Simulation summary

Ba3InGaP4 in P212121, #19, no spin
functional: r²SCAN
calculated direct band gap: 1.17 eV

AgTaS3 in Pnma, #62
functional: r²SCAN
calculated direct band gap: 0.70 eV